First-principles data

We ran DFT (PBEsol) on the band of the antisymmetric N-H stretch of NH2 bonded to Hf and Si (one mode per cell) at the reacting site after the step N-Hf(NH2)(NMe2)2* + NH3 → N-Hf(NH2)2(NMe2)* + HNMe2 (earlier: Hf(NMe2)4 binds at N-H and loses NMe2 as HNMe2, then NH3 replaces the grafted group's NMe2 with NH2, releasing HNMe2) on β-Si3N4(0001) with 6.0 NH2 and 6.0 NH per nm² (1.5 nm² cell) (remark: such values missed their lab check in r2SCAN+rVV10; another conformer than in r2SCAN+rVV10; the product may have lower forms) and found that its harmonic wavenumber is 3446 cm-1. When P on Si's site next to a vacancy of Si in 3C-SiC (F-43m) (3C polytype, charge 0, spin 3/2, about Cs symmetry, nucleus: Si with 4 C at 1.84 to 1.90 Å, 1.84 Å from the atom with the most spin) is calculated with hybrid DFT (HSE06) (remark: the isotropic part lacks core polarization), the principal ²⁹Si hyperfine value (smallest in size) is 9.59 MHz, the principal ²⁹Si hyperfine value (middle in size) is 9.97 MHz and the principal ²⁹Si hyperfine value (largest in size) is 10.3 MHz. We ran rev-vdW-DF2 on the CO₂* → CO* + O* step on a θ-CuAl₂(101) slab with mixed Al/Cu termination (remark: the surface itself rearranges) and found that its O-C distance in the transition state (breaking bond) is 1.42 Å, its magnitude of the transition state's imaginary frequency (rigid slab) is 90 cm-1, its net Bader charge on the adsorbate in the transition state is -1.28 e and its zero-point correction to the forward barrier is -0.03 eV. When ring fragment cyclo[C(CH₃)N(CH₃)SiH₂N(CH₃)] on Ni/Si-terminated NiSi(010), axes b < a < c is calculated with optB88-vdW//rev-vdW-DF2 (remark: the same calculation in rev-vdW-DF2 missed its lab check), the formation energy (against CH4(g), NH3(g), SiH4(g) and H2(g)) is 1.86 eV. When the Langmuir–Hinshelwood step WCl₆* + Si* → WCl₅* + SiCl* on Si-precovered (14.5 Si per nm²), Si-terminated tetragonal WSi₂(112) (in-plane cell area 1.24 nm²) is calculated with rev-vdW-DF2 (remark: this method missed its lab check on clean surfaces' barriers; the surface itself rearranges; the search may have missed a lower arrangement of the layer), the energy of the transition state less that on the clean surface, both relative to the gas is 0.34 eV. We ran DFT (PBEsol) on Fe (Im-3m) (in shear on (112) along [11-1], other stresses relaxed) and found that its shear modulus (at small strain) is 90 GPa. We ran DD-PBE0 on HSE06 geometries on Hg_{Ga} in β-gallium sesquioxide (charge 0, spin 1/2, on the Ga site with 6 O at a mean 2.00 Å, about C1 symmetry, nucleus: Ga with 6 O at 1.92 to 2.10 Å, 3.19 Å from the atom with the most spin) (remark: the isotropic part lacks core polarization) and found that its isotropic ⁶⁹Ga hyperfine coupling a is -30.4 MHz and its axial ⁶⁹Ga hyperfine coupling b (A∥ = a + 2b) is -0.17 MHz. We ran PBEsol on HSE06 geometries on the Cu_{Zn}–Na_{Zn} pair in zincite (zinc monoxide) (charge -1, spin 1/2, about Cs symmetry, nucleus: Cu with 4 O at 1.86 to 2.00 Å, part of the defect and with the most spin) (remark: transition-metal guests' couplings missed their lab check; much of the isotropic part may be the PAW potential's error; the orbital term is left out, and may be large) and found that its isotropic ⁶³Cu hyperfine coupling a is -131 MHz. When Hf_{In} in wurtzite indium mononitride (P6₃mc, no. 186) (charge state +1, free-carrier scattering neglected, defect concentration 1 × 10²⁰ cm⁻³, directionally averaged) is calculated with HSE06 (partly with r²SCAN force constants) + T-matrix and Boltzmann transport (remark: the same calculation in r2SCAN missed its lab check on dopants that give free carriers; the defect's scattering is probably a little low), the lattice thermal conductivity at 300 K (free paths limited by boundaries to 20 nm) is 12.2 W/(m K), the lattice thermal conductivity at 300 K (free paths limited by boundaries to 100 nm) is 32.7 W/(m K) and the lattice thermal conductivity at 300 K (free paths limited by boundaries to 1000 nm) is 69.5 W/(m K). We ran PBEsol ΔSCF on r²SCAN+rVV10 geometries on a Sn atom (bonded to 4 Cl, and to O of the surface) of intact adsorbed SnCl4 on (101) face of alpha-cristobalite SiO₂ with 2.4 O-bound trimethylsilyl groups and 2.4 OH groups per square nanometre (at a coverage of 0.61/nm²) (remark: its lab check passed, but had no case like this; one of several forms of this termination; its calibration, in a metal, may not carry over; less sure, as electrons probably drifted into a level that the hole pulls down) and found that its core-level Sn 3d5/2 binding energy (from the vacuum level of the adsorbate-free surface, calibrated to one measured line) is 492.89 eV. When one N2 molecule in amorphous Y₂O₃ network (site of lowest insertion energy in one supercell, nearest atom of the unperturbed glass 1.99 Å from its center, tightest contact N–Y 2.56 Å, thermal motion neglected) is calculated with r²SCAN+rVV10 (remark: a learned potential made the glass; bonds of the glass change), the Bader charge of the molecule is -0.17 e, the bond length in the molecule is 1.118 Å, the largest displacement of an atom of the glass is 1.22 Å, the strain energy of the glass is 0.26 eV and the strain energy that stays once the gas is removed is 0.19 eV. When polar o-ZrO₂ co-doped on the cation sublattice with Al (3.12%) and V (3.12%) (fully relaxed, one Zr₃₀AlVO₆₄ special quasirandom structure (SQS), single-domain, x_1 along the long axis and x_3 along P, with P referenced to fluorite) is calculated with r²SCAN+rVV10 (remark: not checked against measurements), the elastic constant C11 is 312 GPa, the elastic constant C22 is 367 GPa, the elastic constant C33 is 373 GPa, the elastic constant C23 is 124 GPa, the elastic constant C13 is 95 GPa and the elastic constant C12 is 120 GPa.